{"formula": "freestanding (001)-oriented antipolar Pbca ZrO2 thin film with a thickness of 6 cation layers", "case": "indexed on a 10.1 × 5.3 × 5.1 Å cell, with 2 HF taken up on each face per 53 Å² cell", "xc": "r2SCAN on r2SCAN+rVV10 geometries", "remark": "not checked against measurements; sensitive to the arrangement of H", "abs(E_vac(top face) − E_vac(bottom face)) [eV]": 0.00}